LiCuSi2B12 in Cc; DFT-HSE06; theoretical band gap: 2.17 eV
Ba15V32Sb2O83(SeO3)15 in P1; DFT-HSE06; theoretical band gap: 2.65 eV
NaSr3SiS3 in I-43m; DFT-r2SCAN; theoretical band gap: 1.86 eV
Ag2HgSiSe4 in I-4; DFT-HSE06; theoretical band gap: 1.33 eV
Tm4Ir3Pt9 in Pm-3m; BEEF-vdW (remark: 4f levels left out); theoretical band gap: 0.00 eV
NaCu2SbSe4 in I-42m; DFT-HSE06; theoretical band gap: 1.15 eV
Bi4Ga2O9 in P21/c; DFT-HSE06; theoretical band gap: 3.83 eV
CaRe2O8 in P-3m1; DFT-HSE06; theoretical band gap: 5.47 eV
Cu8P2S5 in Pmn21; DFT-r2SCAN; theoretical band gap: 0.41 eV
Cu2BeSnS4 in I-4; DFT-HSE06; theoretical band gap: 1.74 eV
Na2Ca3(BN2)2(CN2) in P42/nnm; r2SCAN0; theoretical band gap: 4.19 eV
YCo3Al2 in P6222; DFT-r2SCAN; theoretical band gap: 0.00 eV
Mg5HfNb5BO21 in Cc; r2SCANh; theoretical band gap: 4.13 eV
Y2Ir12Si7 in P-6; DFT-r2SCAN; theoretical band gap: 0.00 eV
Mg4Zn3O7 in I4/mmm; DFT-HSE06; theoretical band gap: 3.86 eV
CsSc5Hf2Te12 in C2/m; r2SCAN+rVV10; theoretical band gap: 0.36 eV